| Compound | Symmetry | Functional | Result |
|---|---|---|---|
| GdNi2Al3 | P6/mmm | r2SCAN meta-GGA | root-mean-square Fermi velocity 5.04 10⁵ m/s; plasma frequency along a 3.24 eV; plasma frequency along b 3.24 eV; plasma frequency along c 4.39 eV |
| B2 NiAl | Pm-3m | r2SCAN meta-GGA | root-mean-square Fermi velocity 7.83 10⁵ m/s; plasma frequency along a 7.34 eV; plasma frequency along b 7.34 eV; plasma frequency along c 7.34 eV |
| BaSr<sub>2</sub>Al<sub>5</sub> | P6<sub>3</sub>/mmc, #194 | r2SCAN meta-GGA | root-mean-square Fermi velocity 4.63 10⁵ m/s; plasma frequency along a 3.04 eV; plasma frequency along b 3.04 eV; plasma frequency along c 2.48 eV |
| GdMnAl4 | Pmma | r2SCAN meta-GGA | root-mean-square Fermi velocity 3.84 10⁵ m/s; plasma frequency along a 2.75 eV; plasma frequency along b 2.66 eV; plasma frequency along c 2.68 eV |
| PrCoAl<sub>4</sub> | Pmma, #51 | r2SCAN meta-GGA | root-mean-square Fermi velocity 3.31 10⁵ m/s; plasma frequency along a 1.98 eV; plasma frequency along b 1.75 eV; plasma frequency along c 2.06 eV |
| Rh<sub>3</sub>Cu<sub>5</sub> | R-3m, #166 | r2SCAN meta-GGA | root-mean-square Fermi velocity 3.96 10⁵ m/s; plasma frequency along a 5.39 eV; plasma frequency along b 5.39 eV; plasma frequency along c 4.82 eV |
| AuBe5-type ZrNi5 | F-43m | r2SCAN meta-GGA | root-mean-square Fermi velocity 2.14 10⁵ m/s; plasma frequency along a 2.67 eV; plasma frequency along b 2.67 eV; plasma frequency along c 2.67 eV |
| MnIr<sub>2</sub>Zn | Fm-3m, #225 | r2SCAN meta-GGA | root-mean-square Fermi velocity 4.09 10⁵ m/s; plasma frequency along a 4.13 eV; plasma frequency along b 4.13 eV; plasma frequency along c 4.13 eV |
| EuPd2Al3 | P6/mmm | r2SCAN meta-GGA | root-mean-square Fermi velocity 3.90 10⁵ m/s; plasma frequency along a 3.42 eV; plasma frequency along b 3.42 eV; plasma frequency along c 4.55 eV |
| Ba<sub>2</sub>Al<sub>7</sub>Si | P-4m2, #115 | r2SCAN meta-GGA | root-mean-square Fermi velocity 8.04 10⁵ m/s; plasma frequency along a 5.04 eV; plasma frequency along b 5.04 eV; plasma frequency along c 1.36 eV |
| TiCuSi | Pnma, #62 | r2SCAN meta-GGA | root-mean-square Fermi velocity 2.56 10⁵ m/s; plasma frequency along a 3.21 eV; plasma frequency along b 2.29 eV; plasma frequency along c 2.39 eV |
| CaCu2Al3 | P6/mmm | r2SCAN meta-GGA | root-mean-square Fermi velocity 8.90 10⁵ m/s; plasma frequency along a 5.58 eV; plasma frequency along b 5.58 eV; plasma frequency along c 5.36 eV |
| NaCo2Al9 | P6/mmm | r2SCAN meta-GGA | root-mean-square Fermi velocity 6.47 10⁵ m/s; plasma frequency along a 3.06 eV; plasma frequency along b 3.06 eV; plasma frequency along c 4.58 eV |
| LaNi<sub>2</sub>Al<sub>3</sub> | P6/mmm, #191 | r2SCAN meta-GGA | root-mean-square Fermi velocity 5.01 10⁵ m/s; plasma frequency along a 4.79 eV; plasma frequency along b 4.79 eV; plasma frequency along c 4.97 eV |
| C15 LaIr<sub>2</sub> | - | r2SCAN meta-GGA | root-mean-square Fermi velocity 3.98 10⁵ m/s; plasma frequency along a 2.51 eV; plasma frequency along b 2.51 eV; plasma frequency along c 2.51 eV |
| Er2OsAl3 | P63/mmc | r2SCAN meta-GGA | root-mean-square Fermi velocity 2.86 10⁵ m/s |
| B2 NiSi | Pm-3m, #221 | r2SCAN meta-GGA | root-mean-square Fermi velocity 8.29 10⁵ m/s; plasma frequency along a 5.91 eV; plasma frequency along b 5.91 eV; plasma frequency along c 5.91 eV |
| Er<sub>3</sub>CuAu<sub>2</sub>Al<sub>3</sub> | P-62m, #189 | r2SCAN meta-GGA | root-mean-square Fermi velocity 4.87 10⁵ m/s |
| LuIr<sub>2</sub>Si | I4<sub>1</sub>/amd, #141 | r2SCAN meta-GGA | root-mean-square Fermi velocity 3.62 10⁵ m/s; plasma frequency along a 3.00 eV; plasma frequency along b 3.00 eV; plasma frequency along c 2.01 eV |
| PdAl<sub>2</sub> | Fm-3m, #225 | r2SCAN meta-GGA | root-mean-square Fermi velocity 11.42 10⁵ m/s; plasma frequency along a 8.55 eV; plasma frequency along b 8.55 eV; plasma frequency along c 8.55 eV |
| RuIr2 | P-3m1 | r2SCAN meta-GGA | root-mean-square Fermi velocity 7.25 10⁵ m/s; plasma frequency along a 10.07 eV; plasma frequency along b 10.07 eV; plasma frequency along c 8.34 eV |
| MgCu7Al5 | Imm2 | r2SCAN meta-GGA | root-mean-square Fermi velocity 6.54 10⁵ m/s; plasma frequency along a 4.87 eV; plasma frequency along b 3.52 eV; plasma frequency along c 3.70 eV |
| Fe<sub>3</sub>CoAl<sub>4</sub> | P4/mmm, #123 | r2SCAN meta-GGA | root-mean-square Fermi velocity 4.00 10⁵ m/s; plasma frequency along a 2.82 eV; plasma frequency along b 2.82 eV; plasma frequency along c 2.68 eV |
| Er<sub>2</sub>PdAl<sub>3</sub> | P6<sub>3</sub>/mmc, #194 | r2SCAN meta-GGA | root-mean-square Fermi velocity 3.87 10⁵ m/s |